DFT results

Q: What does MACE-MPA-0 (machine-learned potential) give for an In substitutional on Al in MoCuAl₄ [I4/mmm, no. 139] (1 in 16)?
A: The substitution energy is 0.63 eV.

Task: estimate the optB88-vdW result for a Ge substitutional on Si (9-fold site) in BaRh₆Si₄ [P6̄m2, no. 187] (1 in 12) (remark: doubtful: it includes the strain energy of another functional's geometry).
Answer: substitution energy 1.02 eV

Task: estimate the HSE06 result for an In substitutional on Mg in Mg₂Ni₃As [P6₃/mmc, no. 194] (1 in 12).
Answer: substitution energy 0.29 eV

Q: What does HSE06 give for a Zn substitutional on Cd (site 1 of 2) in ordered Mg₀.₅Cd₀.₅Te [Cm, no. 8] (1 in 12)?
A: The substitution energy is 0.04 eV.